Computed values

Q: What does r2SCAN give for a ZrGe2 contact on InAlP2(110)?
A: The interfacial energy is 0.537 J m⁻².

Q: What does r2SCAN give for the Zr-Mo-Zn compound Zr5MoZn4 (P4/mmm)?
A: The density is 7.29 g/cc, the decomposition energy ΔEd (compound minus competing phases) is 10 meV per atom, the cohesive energy (E_coh) is 4.27 eV atom⁻¹ and the N(EF) is 0.54 per eV per atom.

Q: What does r²SCAN+rVV10 give for HfSSe on PtS2?
A: The binding energy Eb is 14.4 meV/Å², the interlayer distance is 3.39 Å and the potential step due to the interface dipole is -0.00707 eV.

Q: What does r²SCAN+rVV10 with HSE06 band edges give for MoSSe on PtS2 (remark: this method failed a lab check: barrier for holes)?
A: The band offset VBM(PtS2) − VBM(MoSSe) is -1.24 eV.

Q: What does r²SCAN+rVV10 with HSE06 band edges give for InGaO3(0001) with a LaB6(111) overlayer (remark: this method failed a lab check: a barrier's change between two metals on one substrate)?
A: The n-SBH is -0.398 eV and the p-SBH is 3.69 eV.

Q: What does r²SCAN+rVV10 with HSE06 band edges give for MoSe2(0001) covered by Ba2ZnN2(001), coincidence cell 2?
A: The band offset VBM(Ba2ZnN2) − VBM(MoSe2) is 0.694 eV and the band offset CBM(Ba2ZnN2) − CBM(MoSe2) is 0.477 eV.

Q: What does r²SCAN+rVV10 with HSE06 band edges give for R-3m RbPrSe2(10-14) on F-43m InSb(110) (remark: 4f levels left out)?
A: The band offset VBM(RbPrSe2) − VBM(InSb) is -1.20 eV and the band offset CBM(RbPrSe2) − CBM(InSb) is 1.22 eV.

Task: estimate the r2SCAN result for a V3Nb/amorphous ZrO2 stack (remark: a learned potential made the glass).
Answer: vacuum work function of the electrode cleaved from the insulator 3.84 eV and unrelaxed W_sep 3.60 J m⁻²

Q: What does r2SCAN give for CN3Sc8 (R-3m)?
A: The density is 3.50 g/cc, the decomposition energy ΔEd (compound minus competing phases) is 25 meV per atom, the cohesive energy (E_coh) is 5.74 eV atom⁻¹ and the N(EF) is 0.59 per eV per atom.

Q: What does r²SCAN+rVV10 give for BL SnPHO3?
A: The W_sep is 0.333 J m⁻², the shear-mode force constant per unit area is 45.6 GPa/nm and the z_min(upper-layer nuclei) − z_max(lower-layer nuclei) is 1.47 Å.

Task: estimate the r²SCAN+rVV10 result for C2/m Ni3Sn4(100) on Cmc21 Si2N2O(110).
Answer: shortest interatomic distance across the interface 1.83 Å and interface dipole potential step ΔV -0.898 eV

Q: What does r²SCAN+rVV10 give for BC3Lu3 (Cmcm)?
A: The density is 9.92 g/cc, the decomposition energy ΔEd (compound minus competing phases) is -40 meV per atom, the cohesive energy (E_coh) is 6.84 eV atom⁻¹ and the N(EF) is 0.11 per eV per atom.

Task: estimate the r²SCAN+rVV10 result for TlBiS2(10-11) on a Si(100) substrate, coincidence cell 3.
Answer: ideal work of separation 1.28 J m⁻², shortest interatomic distance across the interface 2.15 Å and interface dipole potential step ΔV -0.848 eV

Task: estimate the r2SCAN result for a (10-10) slab of hafnium germanide Hf5Ge3 (P63/mcm).
Answer: surface energy per unit area 1.90 J m⁻²

Q: What does r²SCAN with HSE06 band edges give for Rh2Si on InAlP2(110) (remark: this method failed a lab check: a barrier's change between two contacts on one III–V crystal; this method failed a lab check: a barrier's change between two nitrides or other such compounds on Si or Ge)?
A: The n-SBH is 0.896 eV and the p-SBH is 1.34 eV.

Task: estimate the r²SCAN+rVV10 result for Er2O2Se(0001) on a WSe2(0001) substrate, coincidence cell 2.
Answer: ideal work of separation 0.365 J m⁻², shortest interatomic distance across the interface 3.11 Å and interface dipole potential step ΔV 0.108 eV